First-principles data

[r2SCAN+rVV10 with HSE06 band edges] MgAl2Se4(0001) (R-3m) with a BiO2(001) (C2/c) overlayer, lattice match 2: valence offset (film less substrate) = -0.690 eV, conduction offset (film less substrate) = -0.339 eV
[a dielectric-dependent hybrid with spin–orbit coupling] interface of β-Al0.25In0.25Ga1.5O3 with β-AlGa0.5In0.5O3 on β-In0.25Ga1.75O3(010): electron barrier from the first layer into the second = 0.114 eV, calculated first layer's gap = 4.90 eV, calculated second layer's gap = 5.09 eV
[r2SCAN+rVV10 with HSE06 band edges] TiO2(110) (P42/mnm) with a CdS(110) (F-43m) overlayer: valence offset (film less substrate) = 1.96 eV, conduction offset (film less substrate) = 0.693 eV
[r2SCAN+rVV10 with HSE06 band edges] Co(0001) (P63/mmc)/BaMg2As2(10-11) (P-3m1) (remark: this method failed a lab check: a barrier's change between two metals on one substrate): electron barrier = 0.139 eV, hole barrier = 1.43 eV
[r2SCAN+rVV10] Fm-3m HfO2(110) on Fd-3m ZnGa2O4(110): work of separation = 2.32 J/m², shortest distance across = 1.92 Å, interface dipole = -1.72 eV
[r2SCAN+rVV10] NbN(100) (Fm-3m)/CuFeO2(01-12) (R-3m) interface: shortest distance across = 2.08 Å, interface dipole = -1.55 eV
[r2SCAN+rVV10] 2D heterostructure WSTe/ZrSSe (remark: unreliable, as it has next to no gap): binding energy = 16.9 meV/Å², spacing = 3.67 Å, interface dipole = -0.686 eV
[r2SCAN+rVV10] CaTe(100) (Fm-3m)/InSb(100) (F-43m) interface, lattice match 2: work of separation = 0.704 J/m², shortest distance across = 3.19 Å, interface dipole = -0.856 eV
[r2SCAN+rVV10] TaAs2(20-1) (C2/m)/Ba2HfS4(001) (I4/mmm) interface (remark: this method failed a lab check: work of separation): work of separation = 0.626 J/m²
[r2SCAN+rVV10 with HSE06 band edges] V(110) (Im-3m)/In2Si2O7(110) (C2/m) (remark: this method failed a lab check: a barrier's change between two metals on one substrate): electron barrier = 0.116 eV, hole barrier = 4.66 eV
[r²SCAN] TiSi on Cd2SeTe(001): interface energy = 0.314 J/m²
[r2SCAN+rVV10] Al(100) (Fm-3m)/ScSe(100) (Fm-3m) interface: work of separation = 1.17 J/m², shortest distance across = 2.81 Å, contact potential = 1.23 eV
[r2SCAN+rVV10] WB(001) (I41/amd)/6H SiC(10-10) interface: shortest distance across = 1.52 Å, interface dipole = -0.709 eV
[r2SCAN+rVV10] P212121 ZnO2H2(010) on P-3m1 HfS2(0001): work of separation = 0.308 J/m², shortest distance across = 2.63 Å, interface dipole = 0.735 eV
[r2SCAN+rVV10 with HSE06 band edges] AuIn2(111)–single-layer WSSe (S side down) interface (remark: this method failed a lab check: a barrier's change between two contacts, against spectra): electron barrier = 0.407 eV, hole barrier = 1.52 eV
[r2SCAN+rVV10] SrRuO3(010) (Pnma)/ZrMo2(100) (Fd-3m) interface: work of separation = 6.09 J/m², shortest distance across = 1.97 Å, contact potential = 1.16 eV
[r2SCAN+rVV10] P42/n Nb3Si(100) on Fm-3m BaTe(100) (remark: this method failed a lab check: work of separation): work of separation = 1.46 J/m²
[r2SCAN+rVV10] YB4(100) (P4/mbm)/SrZnF4(112) (I41/a) interface (remark: this method failed a lab check: work of separation): work of separation = 1.58 J/m²
[r2SCAN+rVV10] Mg(0001) (P63/mmc)/Y2BiO2(103) (I4/mmm) interface: work of separation = 0.982 J/m², shortest distance across = 2.02 Å, contact potential = 0.0854 eV
[r2SCAN+rVV10] TaN-terminated Ta2N(−12−11) (ε-Fe2N type)/Pb(001) interface: work of separation = 1.81 J/m², work of adhesion (at most twice the metal's surface energy) = 0.933 J/m², contact angle = 0 degrees, spacing = 2.35 Å
[r2SCAN+rVV10] RuO2(110) (P42/mnm)/CaTi2O4(001) (Cmcm) interface, lattice match 2: work of separation = 2.61 J/m², shortest distance across = 1.76 Å, contact potential = 2.61 eV
[r2SCAN+rVV10] P63/mmc AlTi4N3(0001) on Pca21 ZrO2(210) (remark: this method failed a lab check: work of separation): work of separation = 2.17 J/m²
[r2SCAN+rVV10 with HSE06 band edges] P4/nmm LaCuOS(101) on P63mc AlN(10-10): valence offset (film less substrate) = 1.53 eV, conduction offset (film less substrate) = -1.25 eV
[r2SCAN+rVV10] Fm-3m Al(110) on Pnnm RuSb2(110): shortest distance across = 2.45 Å, interface dipole = -0.469 eV